Simulation summary

HSE03 gives a (110) slab of ordered Mg0.2Cd0.8O [I4/mmm] (thickness t = 9.3 Å) an ionization energy of 5.14 eV. r2SCAN+SOC gives a (11-20) slab of CaZrP2 [R3m] (thickness t = 3.8 Å) an ionization energy of 4.59 eV. DFT (r2SCAN) predicts that a (100) slab of double perovskite Sr2CuOsO6 (thickness t = 10.7 Å) has an ionization energy of 4.79 eV. DFT (LDA) predicts that a (100) slab of Ag3AsS4 [I-42m] (thickness t = 8.4 Å) has an ionization energy of 5.80 eV. HISS+SOC gives a (11-20) slab of MgCd2S2Te [P3m1] (thickness t = 10.6 Å) an ionization energy of 5.89 eV. PBEsol+D3 predicts that a (010) slab of SrMg2O3 [Immm] (thickness t = 6.2 Å) has an ionization energy of 3.64 eV. DFT (r2SCAN) gives a (11-20) slab of Hf2CN4 [P-3m1] (thickness t = 8.8 Å) an ionization energy of 5.10 eV. HLE17 gives a (001) slab of Hf2TiO6 [P42/mnm] (thickness t = 18.7 Å) an ionization energy of 6.12 eV. HISS+SOC gives Sb substituting for P in a sheet of YPSe4 (1 in 6) an ionization energy of 6.90 eV. r2SCAN+D3(BJ)-ATM gives a (100) slab of CsSbF4 [C2] (thickness t = 3.8 Å) an ionization energy of 7.11 eV. hybrid DFT (HSE06) predicts that a (010) slab of ordered PbS0.25Se0.25Te0.5 [Cm] (thickness t = 4.4 Å) has an ionization energy of 4.97 eV. r2SCAN+D3(BJ) predicts that a sheet of AsP3 [Cm] (2 layers) (remark: doubtful) has an ionization energy of 5.92 eV.